Within r2SCAN+D3(BJ), AlBSb₂ (space group P-6m2) is found to have a density of states within about 0.4 eV of the Fermi level of 0.403 states/eV per atom. Ta₂NbCN₂ (space group P-6m2) was studied in PET-OMat-S (machine-learned potential), where its lowest optical phonon at the zone centre (negative if imaginary) equals 115.2 cm⁻¹. Within mBJ, HfTiSiGeO₈ (space group I-4m2) (on the lattice of HfZrSiGeO8) is found to have a hole mass (harmonic mean over directions) of 3.229 m_e. ScIn₂AlN₄ (space group Fmmm) was studied in GGA-PBE (remark: doubtful), where its hole mass (harmonic mean over directions) equals 0.689 m_e. TaNb2CN2 (space group P-6m2) was studied in r²SCAN, where its volume equals 11.1 Å³ per atom. Zn₂GeSiN₄ (space group P2₁) was studied in GGA-PBE, where its volume equals 11.2 Å³ per atom. Within GGA-PBEsol, ScGa2AlSe6 (space group R3) is found to have a volume of 21.7 Å³ per atom. Within MACE-MPA-0 (machine-learned potential), Mg₂EuCu₉ (space group P6₃/mmc) is found to have a formation energy of -0.13 eV per atom.